Crystal & System & Functional & Remark & Result \\
\hline
gaseous GaMe2(OSiH3) & name: dimethyl(siloxo)gallium & ωB97M-V//ωB97X-D3(BJ) & - & Ga 4p weight in the excess-electron MO of the relaxed anion 46 %; Ga 4s weight in the excess-electron MO of the relaxed anion 19 %; C 2p weight in the excess-electron MO of the relaxed anion 10 %; H 1s weight in the excess-electron MO of the relaxed anion 6 %; share of the attached electron's orbital in the relaxed anion not accounted for by the isolated atoms' occupied shells 10 %; RMS orbital radius of the additional electron in the relaxed negative ion 2.2 Å \\
gaseous GaMeF2 & name: difluoro(methyl)gallium & ωB97M-V//ωB97X-D3(BJ) & - & Ga 4p weight in the excess-electron MO of the relaxed anion 32 %; Ga 4s weight in the excess-electron MO of the relaxed anion 31 %; F 2p weight in the excess-electron MO of the relaxed anion 10 %; C 2p weight in the excess-electron MO of the relaxed anion 10 %; share of the attached electron's orbital in the relaxed anion not accounted for by the isolated atoms' occupied shells 11 %; RMS orbital radius of the additional electron in the relaxed negative ion 2.0 Å \\
gaseous GaH2(OH) & name: dihydrido(hydroxo)gallium & ωB97M-V//ωB97X-D3(BJ) & - & Ga 4p weight in the excess-electron MO of the relaxed anion 62 %; Ga 4s weight in the excess-electron MO of the relaxed anion 15 %; H 1s weight in the excess-electron MO of the relaxed anion 9 %; O 2p weight in the excess-electron MO of the relaxed anion 8 %; share of the attached electron's orbital in the relaxed anion not accounted for by the isolated atoms' occupied shells 6 %; RMS orbital radius of the additional electron in the relaxed negative ion 2.1 Å \\
gaseous GaMe2(OCH2CF3) & name: dimethyl(2,2,2-trifluoroethoxo)gallium & ωB97M-V//ωB97X-D3(BJ) & - & Ga 4p weight in the excess-electron MO of the relaxed anion 46 %; Ga 4s weight in the excess-electron MO of the relaxed anion 20 %; C 2p weight in the excess-electron MO of the relaxed anion 10 %; H 1s weight in the excess-electron MO of the relaxed anion 6 %; O 2p weight in the excess-electron MO of the relaxed anion 4 %; share of the attached electron's orbital in the relaxed anion not accounted for by the isolated atoms' occupied shells 11 % \\
gaseous GaMe(hfac) & name: (hexafluoroacetylacetonato)(methyl)gallium & ωB97M-V//ωB97X-D3(BJ) & a ground state's spin is unsure & Ga 4p weight in the excess-electron MO of the relaxed anion 34 %; Ga 4s weight in the excess-electron MO of the relaxed anion 28 %; C 2p weight in the excess-electron MO of the relaxed anion 14 %; O 2p weight in the excess-electron MO of the relaxed anion 10 %; share of the attached electron's orbital in the relaxed anion not accounted for by the isolated atoms' occupied shells 7 %; RMS orbital radius of the additional electron in the relaxed negative ion 2.0 Å \\
gaseous GaMe(Me-amd) & name: (N,N'-dimethylacetamidinato)(methyl)gallium & ωB97M-V//ωB97X-D3(BJ) & - & Ga 4p weight in the excess-electron MO of the relaxed anion 36 %; Ga 4s weight in the excess-electron MO of the relaxed anion 32 %; C 2p weight in the excess-electron MO of the relaxed anion 17 %; share of the attached electron's orbital in the relaxed anion not accounted for by the isolated atoms' occupied shells 5 %; RMS orbital radius of the additional electron in the relaxed negative ion 2.1 Å \\
gaseous GaEt2Cl & name: chlorodiethylgallium & ωB97M-V//ωB97X-D3(BJ) & - & Ga 4p weight in the excess-electron MO of the relaxed anion 44 %; Ga 4s weight in the excess-electron MO of the relaxed anion 20 %; C 2p weight in the excess-electron MO of the relaxed anion 11 %; Cl 3p weight in the excess-electron MO of the relaxed anion 6 %; H 1s weight in the excess-electron MO of the relaxed anion 6 %; share of the attached electron's orbital in the relaxed anion not accounted for by the isolated atoms' occupied shells 10 % \\
gaseous Ga(SiMe3)Cl2 & name: dichloro(trimethylsilyl)gallium & ωB97M-V//ωB97X-D3(BJ) & - & Ga 4p weight in the excess-electron MO of the relaxed anion 41 %; Ga 4s weight in the excess-electron MO of the relaxed anion 19 %; Cl 3p weight in the excess-electron MO of the relaxed anion 14 %; Si 3p weight in the excess-electron MO of the relaxed anion 9 %; share of the attached electron's orbital in the relaxed anion not accounted for by the isolated atoms' occupied shells 8 %; RMS orbital radius of the additional electron in the relaxed negative ion 2.2 Å \\
gaseous GaMe2(NHMe) & name: dimethyl(methylamido)gallium & ωB97M-V//ωB97X-D3(BJ) & the ion is at best metastable & Ga 4p weight in the excess-electron MO of the relaxed anion 44 %; Ga 4s weight in the excess-electron MO of the relaxed anion 15 %; N 2p weight in the excess-electron MO of the relaxed anion 8 %; H 1s weight in the excess-electron MO of the relaxed anion 7 %; C 2p weight in the excess-electron MO of the relaxed anion 6 %; share of the attached electron's orbital in the relaxed anion not accounted for by the isolated atoms' occupied shells 17 % \\
gaseous GaMe(PH3) & name: methyl(phosphine)gallium & ωB97M-V//ωB97X-D3(BJ) & a structure keeps a stray imaginary mode; more diffuse functions might bind the anion more; the ion is at best metastable & Ga 4p weight in the excess-electron MO of the relaxed anion 74 %; H 1s weight in the excess-electron MO of the relaxed anion 12 %; P 3p weight in the excess-electron MO of the relaxed anion 9 %; share of the attached electron's orbital in the relaxed anion not accounted for by the isolated atoms' occupied shells 5 %; RMS orbital radius of the additional electron in the relaxed negative ion 2.6 Å \\
gaseous GaMe2Ph & name: dimethyl(phenyl)gallium & ωB97M-V//ωB97X-D3(BJ) & - & Ga 4p weight in the excess-electron MO of the relaxed anion 53 %; Ga 4s weight in the excess-electron MO of the relaxed anion 14 %; C 2p weight in the excess-electron MO of the relaxed anion 14 %; H 1s weight in the excess-electron MO of the relaxed anion 6 %; share of the attached electron's orbital in the relaxed anion not accounted for by the isolated atoms' occupied shells 10 %; RMS orbital radius of the additional electron in the relaxed negative ion 2.4 Å \\
gaseous GaMeEt & name: ethyl(methyl)gallium & ωB97M-V//ωB97X-D3(BJ) & - & Ga 4p weight in the excess-electron MO of the relaxed anion 36 %; Ga 4s weight in the excess-electron MO of the relaxed anion 28 %; C 2p weight in the excess-electron MO of the relaxed anion 17 %; H 1s weight in the excess-electron MO of the relaxed anion 6 %; C 2s weight in the excess-electron MO of the relaxed anion 4 %; share of the attached electron's orbital in the relaxed anion not accounted for by the isolated atoms' occupied shells 8 % \\
gaseous GaMe(SiMe3) & name: methyl(trimethylsilyl)gallium & ωB97M-V//ωB97X-D3(BJ) & - & Ga 4p weight in the excess-electron MO of the relaxed anion 45 %; Ga 4s weight in the excess-electron MO of the relaxed anion 23 %; Si 3p weight in the excess-electron MO of the relaxed anion 9 %; C 2p weight in the excess-electron MO of the relaxed anion 8 %; H 1s weight in the excess-electron MO of the relaxed anion 4 %; share of the attached electron's orbital in the relaxed anion not accounted for by the isolated atoms' occupied shells 5 % \\